Computed values

## Na$_{2}$Nb$_{2}$Se$_{3}$O (P3m1, #156)
DFT (PBEsol) results
cell volume per atom: 17 Å3/atom

## V-Mo-Sn compound VMo$_{4}$Sn (Cmmm, #65), under an applied pressure of 3 GPa
DFT (PBEsol) results
cell volume per atom: 15 Å3/atom

## Ag$_{2}$CdSnSe$_{2}$Te$_{2}$ (C2, #5)
HSE06 hybrid DFT results
calculated lowest direct bandgap: 0.688 eV
m$_{h}$* (harmonic average over directions): 0.220 m_e

## orthorhombic antimony trisulfide, under +1.5% shear between [001] and [010]
r2SCAN+rVV10 results
m$_{e}$*: 0.40 m_e

## cubic titanium trialuminide, -3% uniaxial deformation along [110]
r2SCAN meta-GGA results
cell volume per atom: 15 Å3/atom

## Mg$_{2}$Zn$_{5}$S$_{5}$Se$_{2}$ (Cm, #8)
r2SCAN meta-GGA results
m$_{e}$*: 0.20 m_e

## lithium cobalt carbide LiCo$_{3}$C (Pm$\bar{3}$m, #221)
DFT-LDA results
density of electronic states g(E) within roughly 0.2 eV on either side of the Fermi level: 1.041 states/eV per atom
spin polarisation of the electronic states near the Fermi level: -77.11 %
highest spin magnetic moment among all atomic sites: 0.696 μ_B

## Mg-Pd compound MgPd$_{3}$ (Pmmn, #59)
DFT (PBEsol) results
reflectance at 589 nm: 60.47 %
optical extinction coefficient at a wavelength of 589 nm: 3.665
refractive index n (λ = 193 nm): 0.837
optical extinction coefficient at a wavelength of 193 nm: 1.375

## InGa7Te2Se6 (P3m1)
BEEF-vdW results
ΔH$_{f}$: -0.5 eV atom⁻¹

## YScSn6 (P4/mmm)
DFT-LDA results
remark: doubtful: it includes the strain energy of another functional's geometry
ΔH$_{f}$: -0.4 eV atom⁻¹

## MgNiSn2O6 (R3), spins alternating (0001) planes
DFT (PBEsol) results
highest spin magnetic moment among all atomic sites: 1.560 μ_B
total energy relative to the FM-initialised calculation: -6.11 meV per Ni atom

## Mg$_{5}$HgS$_{4}$Se$_{2}$ (P3m1, #156), under biaxial strain of -4.5% in the (11$\bar{2}$0) plane
HSE06 hybrid DFT results
perpendicular strain ε$_{⊥}$ along the (11$\bar{2}$0) normal: 5.344 %